Simulation summary

Calculations on Ca₃Ni₄Sn₄ intermetallic (space group I-43m, no. 217) with r²SCAN yield an absorptive part of the interband relative permittivity at 0.5 eV of 38, an absorptive part of the interband relative permittivity at 0.75 eV of 36, an absorptive part of the interband relative permittivity at 1 eV of 26, an absorptive part of the interband relative permittivity at 1.25 eV of 31, an absorptive part of the interband relative permittivity at 1.5 eV of 26 and an absorptive part of the interband relative permittivity at 2 eV of 14.

With r²SCAN+rVV10, we obtain for PuAuBi₂ intermetallic (space group P4/nmm, no. 129) an absorptive part of the interband relative permittivity at 3 eV of 15 and an absorptive part of the interband relative permittivity at 5 eV of 8.5.

With r²SCAN, we obtain for C14 ZrFe₂ (space group P6₃/mmc, no. 194) an absorptive part of the interband relative permittivity at 3 eV of 17 and an absorptive part of the interband relative permittivity at 5 eV of 10.

Calculations on TiCu₆Zn₅ intermetallic (space group Cmmm, no. 65) with r²SCAN yield an absorptive part of the interband relative permittivity at 0.5 eV of 59, an absorptive part of the interband relative permittivity at 0.75 eV of 49, an absorptive part of the interband relative permittivity at 1 eV of 45, an absorptive part of the interband relative permittivity at 1.25 eV of 37, an absorptive part of the interband relative permittivity at 1.5 eV of 36 and an absorptive part of the interband relative permittivity at 2 eV of 33.

Calculations on La₈AsSe₃S₄ (space group R-3m, no. 166) with r²SCAN+rVV10 yield an absorptive part of the interband relative permittivity at 0.5 eV of 77, an absorptive part of the interband relative permittivity at 0.75 eV of 21, an absorptive part of the interband relative permittivity at 1 eV of 8.0, an absorptive part of the interband relative permittivity at 1.25 eV of 3.9, an absorptive part of the interband relative permittivity at 1.5 eV of 2.4 and an absorptive part of the interband relative permittivity at 2 eV of 1.7.

Calculations on magnesium iridium germanide (Mg₂IrGe₂) (space group P4/mbm, no. 127) with r²SCAN yield an absorptive part of the interband relative permittivity at 3 eV of 11 and an absorptive part of the interband relative permittivity at 5 eV of 12.

With r²SCAN, we obtain for Hf₈Co₂Pt intermetallic (space group C2/m, no. 12) an absorptive part of the interband relative permittivity at 3 eV of 17 and an absorptive part of the interband relative permittivity at 5 eV of 9.7.

Calculations on Tl2O3 (space group R-3c) with r²SCAN yield an absorptive part of the interband relative permittivity at 0.5 eV of 1.6, an absorptive part of the interband relative permittivity at 0.75 eV of 1.9, an absorptive part of the interband relative permittivity at 1 eV of 2.7, an absorptive part of the interband relative permittivity at 1.25 eV of 3.1, an absorptive part of the interband relative permittivity at 1.5 eV of 3.0 and an absorptive part of the interband relative permittivity at 2 eV of 3.0.

With r²SCAN+rVV10, we obtain for YScAsTe (space group R3m, no. 160) an absorptive part of the interband relative permittivity at 0.5 eV of 0.00, an absorptive part of the interband relative permittivity at 0.75 eV of 0.03, an absorptive part of the interband relative permittivity at 1 eV of 2.7, an absorptive part of the interband relative permittivity at 1.25 eV of 9.0, an absorptive part of the interband relative permittivity at 1.5 eV of 13 and an absorptive part of the interband relative permittivity at 2 eV of 8.9.

Calculations on Zr5Sb3S (space group P63/mcm) with r²SCAN yield an absorptive part of the interband relative permittivity at 3 eV of 12 and an absorptive part of the interband relative permittivity at 5 eV of 12.

Calculations on MgZr₂Ga₂ intermetallic (space group P4/mbm, no. 127) with r²SCAN yield an absorptive part of the interband relative permittivity at 3 eV of 12 and an absorptive part of the interband relative permittivity at 5 eV of 10.

With r²SCAN, we obtain for ZnSc3N2 (space group P63/mmc) an absorptive part of the interband relative permittivity at 3 eV of 5.6 and an absorptive part of the interband relative permittivity at 5 eV of 6.9.

Calculations on Mn₂GaAl intermetallic (space group P4/mmm, no. 123) with r²SCAN yield an absorptive part of the interband relative permittivity at 0.5 eV of 51, an absorptive part of the interband relative permittivity at 0.75 eV of 45, an absorptive part of the interband relative permittivity at 1 eV of 38, an absorptive part of the interband relative permittivity at 1.25 eV of 29, an absorptive part of the interband relative permittivity at 1.5 eV of 21 and an absorptive part of the interband relative permittivity at 2 eV of 16.

Calculations on MnCo₃ intermetallic (space group Pmmn, no. 59) with r²SCAN yield an absorptive part of the interband relative permittivity at 3 eV of 16 and an absorptive part of the interband relative permittivity at 5 eV of 7.0.

Calculations on Y₄RhIn₁₂ intermetallic (space group Im-3m, no. 229) with r²SCAN yield an absorptive part of the interband relative permittivity at 3 eV of 14 and an absorptive part of the interband relative permittivity at 5 eV of 6.9.

Calculations on Ba₃Zn₄ intermetallic (space group Cmcm, no. 63) with r²SCAN yield an absorptive part of the interband relative permittivity at 0.5 eV of 63, an absorptive part of the interband relative permittivity at 0.75 eV of 52, an absorptive part of the interband relative permittivity at 1 eV of 39, an absorptive part of the interband relative permittivity at 1.25 eV of 29, an absorptive part of the interband relative permittivity at 1.5 eV of 21 and an absorptive part of the interband relative permittivity at 2 eV of 13.

Calculations on BaSrMg₂Bi₄ intermetallic (space group I4mm, no. 107) with r²SCAN+rVV10 yield an absorptive part of the interband relative permittivity at 3 eV of 15 and an absorptive part of the interband relative permittivity at 5 eV of 8.1.

Calculations on molybdenum manganese gallium nitride (Mo₂MnGaN) (space group P4/mmm, no. 123) with r²SCAN yield an absorptive part of the interband relative permittivity at 3 eV of 14 and an absorptive part of the interband relative permittivity at 5 eV of 11.

With r²SCAN, we obtain for V₄MoCr₃ intermetallic (space group Pmmm, no. 47) an absorptive part of the interband relative permittivity at 3 eV of 29 and an absorptive part of the interband relative permittivity at 5 eV of 10.

Calculations on LaIr₂B₂C (space group I4/mmm, no. 139) with r²SCAN yield an absorptive part of the interband relative permittivity at 0.5 eV of 31, an absorptive part of the interband relative permittivity at 0.75 eV of 30, an absorptive part of the interband relative permittivity at 1 eV of 22, an absorptive part of the interband relative permittivity at 1.25 eV of 19, an absorptive part of the interband relative permittivity at 1.5 eV of 16 and an absorptive part of the interband relative permittivity at 2 eV of 14.

Calculations on Nb₃VRu₄ intermetallic (space group P4/mmm, no. 123) with r²SCAN yield an absorptive part of the interband relative permittivity at 0.5 eV of 86, an absorptive part of the interband relative permittivity at 0.75 eV of 62, an absorptive part of the interband relative permittivity at 1 eV of 36, an absorptive part of the interband relative permittivity at 1.25 eV of 36, an absorptive part of the interband relative permittivity at 1.5 eV of 34 and an absorptive part of the interband relative permittivity at 2 eV of 30.

With r²SCAN, we obtain for IrCu₃Zn₄ intermetallic (space group Pmma, no. 51) an absorptive part of the interband relative permittivity at 3 eV of 9.1 and an absorptive part of the interband relative permittivity at 5 eV of 8.5.

With r²SCAN, we obtain for LaPtAl intermetallic (space group Pnma, no. 62) an absorptive part of the interband relative permittivity at 3 eV of 11 and an absorptive part of the interband relative permittivity at 5 eV of 8.4.

Calculations on Mg₄PtAg intermetallic (space group C2/m, no. 12) with r²SCAN yield an absorptive part of the interband relative permittivity at 3 eV of 8.1 and an absorptive part of the interband relative permittivity at 5 eV of 3.0.

With r²SCAN, we obtain for Y₃Zn₂Ga₇ intermetallic (space group Cmmm, no. 65) an absorptive part of the interband relative permittivity at 0.5 eV of 82, an absorptive part of the interband relative permittivity at 0.75 eV of 47, an absorptive part of the interband relative permittivity at 1 eV of 29, an absorptive part of the interband relative permittivity at 1.25 eV of 23, an absorptive part of the interband relative permittivity at 1.5 eV of 26 and an absorptive part of the interband relative permittivity at 2 eV of 26.

With r²SCAN, we obtain for RhPt2 (space group Cmcm) an absorptive part of the interband relative permittivity at 3 eV of 13 and an absorptive part of the interband relative permittivity at 5 eV of 4.4.

Calculations on barium iron carbide (BaFeC) (space group P4/nmm, no. 129) with r²SCAN+rVV10 yield an absorptive part of the interband relative permittivity at 0.5 eV of 39, an absorptive part of the interband relative permittivity at 0.75 eV of 27, an absorptive part of the interband relative permittivity at 1 eV of 17, an absorptive part of the interband relative permittivity at 1.25 eV of 13, an absorptive part of the interband relative permittivity at 1.5 eV of 13 and an absorptive part of the interband relative permittivity at 2 eV of 14.

Calculations on SmRhSi3 (space group I4mm) with r²SCAN yield an absorptive part of the interband relative permittivity at 3 eV of 18 and an absorptive part of the interband relative permittivity at 5 eV of 9.0.

Calculations on SrMgZnIn₂ intermetallic (space group I4mm, no. 107) with r²SCAN yield an absorptive part of the interband relative permittivity at 0.5 eV of 37, an absorptive part of the interband relative permittivity at 0.75 eV of 25, an absorptive part of the interband relative permittivity at 1 eV of 22, an absorptive part of the interband relative permittivity at 1.25 eV of 22, an absorptive part of the interband relative permittivity at 1.5 eV of 24 and an absorptive part of the interband relative permittivity at 2 eV of 16.

With r²SCAN, we obtain for barium lanthanum tantalum nitride (BaLa₂Ta₂N₆) (space group I4/mmm, no. 139) an absorptive part of the interband relative permittivity at 3 eV of 4.2 and an absorptive part of the interband relative permittivity at 5 eV of 7.5.

With r²SCAN, we obtain for Mg₂Pd₅Sn intermetallic (space group Pbam, no. 55) an absorptive part of the interband relative permittivity at 0.5 eV of 23, an absorptive part of the interband relative permittivity at 0.75 eV of 47, an absorptive part of the interband relative permittivity at 1 eV of 59, an absorptive part of the interband relative permittivity at 1.25 eV of 52, an absorptive part of the interband relative permittivity at 1.5 eV of 38 and an absorptive part of the interband relative permittivity at 2 eV of 19.

With r²SCAN, we obtain for La₃NiGa₅ intermetallic (space group P-62m, no. 189) an absorptive part of the interband relative permittivity at 0.5 eV of 42, an absorptive part of the interband relative permittivity at 0.75 eV of 38, an absorptive part of the interband relative permittivity at 1 eV of 40, an absorptive part of the interband relative permittivity at 1.25 eV of 31, an absorptive part of the interband relative permittivity at 1.5 eV of 31 and an absorptive part of the interband relative permittivity at 2 eV of 29.